* HfMoCr₄ (#216): DFT (r2SCAN) B0 237 GPa
* Ag₃InF₈ (#1): DFT (r2SCAN) atomic volume 17.0 Å³ per atom
* Mg5InSn6 (Immm): DFT (r2SCAN) energy width ΔE of the hyperbolic window 0.00 eV, mean ε2 over 800–2500 nm (interband only, no Drude term) 47
* YVRh₂Sb₂ (#31): DFT (r2SCAN) atomic volume 20.5 Å³ per atom
* Ti₂Cr (#139): DFT (r2SCAN) atomic volume 16.4 Å³ per atom
* Cs₂BaP₂O₆ (#166): r2SCAN shifted to the HSE06 gap photon energy hν at the 1 per micron onset of direct absorption 6.56 eV, computed onset–gap separation (E_onset − E_gap) 0.52 eV, photon energy hν at the 10 per micron onset of direct absorption 6.91 eV, absorption coefficient at 589 nm from direct transitions 0.00 per μm, maximum theoretical PV efficiency for a 0.5-micrometer-thick absorber (direct absorption only) 0.0 %
* ordered HfSe₀.₅S₁.₅ (#164): r2SCAN+rVV10 single-crystal elastic constant C11 145 GPa, single-crystal elastic constant C12 27.5 GPa, single-crystal elastic constant C13 8.1 GPa, single-crystal elastic constant C33 36.0 GPa, single-crystal elastic constant C44 10.1 GPa, single-crystal elastic constant C14 3.0 GPa
* Pb₅GeBr₁₂ (#12): r2SCAN+rVV10 average partial charge on lead by Bader partitioning 1.19 e, average partial charge on germanium by Bader partitioning 1.01 e, average partial charge on bromine by Bader partitioning -0.58 e
* GdNpCl₆ (#5): r2SCAN+rVV10 first-neighbor distance r(Gd–Cl) 2.67 Å, first-neighbor distance r(Np–Cl) 2.74 Å
* LaNiIrGa₂ (#129): DFT (r2SCAN) first-neighbor distance r(Ni–Ga) 2.42 Å, first-neighbor distance r(Ir–Ga) 2.51 Å, first-neighbor distance r(La–Ir) 3.21 Å
* Cd2Os2O7 (Fd-3m): DFT (r2SCAN) electron DOS effective mass 0.74 m_e, Nc at 300 K 1.6e+19 cm^-3, energy separation to the next conduction band of the same spin 0.11 eV, valence-band hole effective mass 1.6 m_e, hole density-of-states effective mass 1.6 m_e, hole effective density of states (Nv) at 300 K 5.2e+19 cm^-3
* Na₃Tl₃PdO₈ (#166): DFT (r2SCAN) energy separation ΔE to the next valence band 0.00 eV
* Na2USnTe4 (P2/m): r2SCAN+rVV10 Vzz(Sn) 2.25 ×10²¹ V/m², asymmetry parameter η of the Sn EFG tensor 0.33
* TaWCr₂ (#225): DFT (r2SCAN) spectral reflectance R(λ) at 450 nm 59 %, spectral reflectance R(λ) at 550 nm 56 %, spectral reflectance R(λ) at 633 nm 55 %, spectral reflectance R(λ) at 650 nm 54 %
* BaAgBiTe3 (P21/m): r2SCAN+rVV10 pressure coefficient of the band gap dE_g/dP 45.5 meV/GPa, computed derivative of the band gap with respect to ln V -1.52 eV, computed rate of change of the minimum vertical gap with the natural logarithm of volume -2.08 eV, B 33.4 GPa
* CaCu₃Cr₂Sb₂O₁₂ (#201): r2SCAN+U effective mass of electrons 6.00 m_e
* KTi₂SbO₆ (#15): DFT (r2SCAN) modulus of the titanium nuclear quadrupole coupling e²Qq/h 23.0 MHz, frequency of the uppermost Ti NQR line 4.75 MHz, Vzz(Sb) -34.0 ×10²¹ V/m², asymmetry parameter η of the Sb EFG tensor 0.11, modulus of the antimony nuclear quadrupole coupling e²Qq/h 447 MHz, frequency of the uppermost Sb NQR line 134 MHz
* Sr₅Mo₂N₇ (#2): DFT (r2SCAN) single-crystal elastic constant C45 4.1 GPa, single-crystal elastic constant C46 1.4 GPa, single-crystal elastic constant C56 5.9 GPa
* FrNa₅P₂ (#71): r2SCAN+rVV10 energy above the convex hull 30 meV per atom, density 2.68 g/cm³, formation enthalpy with spin-orbit coupling -0.405 eV/atom
* ZnMnAl₄Se₈ (#5): DFT (r2SCAN) Vzz(Zn) 1.14 ×10²¹ V/m², asymmetry parameter η of the Zn EFG tensor 0.15, modulus of the zinc nuclear quadrupole coupling e²Qq/h 3.35 MHz, frequency of the uppermost Zn NQR line 1.00 MHz, Vzz(Mn) 1.03 ×10²¹ V/m², asymmetry parameter η of the Mn EFG tensor 0.25
* Na₃Mn₂SbO₆ (#12): r2SCAN+U effective mass of holes in the b direction 4.5 m_e, hole effective mass at 11° from the normal to the bc plane 8.0 m_e, hole effective mass at 11 degrees from the crystallographic c direction 19 m_e
* ScCu₃Ga₂ (#194): DFT (r2SCAN) (remark: metallic, and in good metals electrons carry most of the heat) Pugh's ductility index (B/G) 2.15, P-wave velocity VP 5.16 km s⁻¹, shear wave velocity 2.76 km s⁻¹, average acoustic velocity 3.09 km s⁻¹, Debye temperature θD 378 K, minimum lattice thermal conductivity 1.0 W/m-K
* TmCrCl6 (C2): r2SCAN+U+rVV10 total magnetic moment without the 4f contribution 3 μB per formula unit, μ₀M (excl. 4f moments) 0.17 T
* 2H-AuAlO2 (P63/mmc): DFT (r2SCAN) shear modulus of elasticity 77.5 GPa, Young's modulus of elasticity 205 GPa, Poisson's coefficient ν 0.32, density 9.55 g/cm³, B 191 GPa, universal elastic anisotropy (AU) 2.6